First-principles data

1. trigonal PdCuSb2 [P-3m1, no. 164]: r2SCAN meta-GGA n(Sb 5p) per atom summed over filled states 3.4, occupied Sb 5p band center relative to the Fermi level -3.50 eV
2. monoclinic Fe2CoNi8 [C2/m, no. 12]: r2SCAN meta-GGA distance between nearest nickel atoms 2.46 angstrom, minimum Fe–Co interatomic distance 2.47 angstrom
3. rhombohedral Na3Rh3SnO8 [R-3m, no. 166]: r2SCAN meta-GGA distance to the convex hull 41 meV atom⁻¹, energy of cohesion 4.45 eV per atom, ρ 5.85 g/cm3, formation energy with SOC -1.414 eV per atom
4. D03 FeCo3: r2SCAN meta-GGA interband ε_2 at 3 eV 17, interband ε_2 at 5 eV 4.5
5. Cu2CoFe3(PO4)6 [P1]: r²SCAN+U density of states at the Fermi energy 0.21 per eV per atom
6. hexagonal CeIrGeH [P-6m2, no. 187]: r2SCAN meta-GGA H NQCC (absolute value) 0.042 MHz, H NQR frequency ν_NQR (highest line) 0.031 MHz
7. orthorhombic LiMnCr2F8 [Cmm2, no. 35]: r²SCAN+U shifted to the HSE06 gap direct absorption onset at α = 1 μm⁻¹ 2.91 eV, calculated absorption onset energy minus bandgap 0.04 eV, direct absorption onset at α = 10 μm⁻¹ 2.94 eV, direct contribution to the absorption coefficient at 589 nm 0.00 per μm, ideal solar cell efficiency for a 0.5 μm thick absorber with direct absorption only 3.3 %
8. triclinic Mn3Fe2Cr(PO4)6 [P1, no. 1]: r²SCAN+U m_e* (15° from [110]) 0.87 m_0, m_e* (17° from [1−10]) 1.0 m_0
9. tetragonal BaTe3 [P-42_1m, no. 113]: HSE06 hybrid DFT calculated E_g^dir 1.60 eV, calculated band gap with SOC 1.40 eV, calculated SOC-corrected minimum direct gap 1.40 eV
10. orthorhombic Ca3Mg4Zn4 [Immm, no. 71]: r2SCAN meta-GGA shear modulus of elasticity 16.5 GPa, elastic modulus (E) 43.4 GPa, Poisson coefficient 0.32, ρ 3.06 g/cm3, hydrostatic bulk modulus 39.3 GPa, universal anisotropy index A^U 3.0
11. CoPt9Al2 [P4/mmm]: r2SCAN meta-GGA formation energy from the elements -0.52 eV per atom
12. cubic NaInCr4S8 [F-43m, no. 216]: r²SCAN shifted to the HSE06 gap direct contribution to the absorption coefficient at 589 nm 1.1 per μm, ideal solar cell efficiency for a 0.5 μm thick absorber with direct absorption only 18.1 %
13. tetragonal CsSrP [P4/nmm, no. 129]: r²SCAN+rVV10 shear modulus of elasticity 9.3 GPa, elastic modulus (E) 24.5 GPa, Poisson coefficient 0.31, ρ 3.65 g/cm3, hydrostatic bulk modulus 21.8 GPa, universal anisotropy index A^U 2.0
14. tetragonal Ir3Si [I4/mcm, no. 140]: r2SCAN meta-GGA minimum Ir–Si interatomic distance 2.42 angstrom
15. trigonal MgPd2In2 [P-3m1, no. 164]: r2SCAN meta-GGA ħω_p (intraband, unscreened) 6.58 eV, minimum unscreened plasma energy over polarizations 6.53 eV, lowest plasmon frequency 12.18 eV, plasmonic FOM (−Re ε/Im ε) at 633 nm 0.29, solar-weighted absorptance of an optically thick sample 35 %, fraction of daylight transmitted by a 10-nm-thick film 42 %
16. trigonal ordered Ba0.5Ca0.5PdAs [P-3m1, no. 164]: r2SCAN meta-GGA average Bader charge of Ba 1.31 e, average Bader charge of Ca 1.46 e, average Bader charge of Pd -0.58 e, average Bader charge of As -0.81 e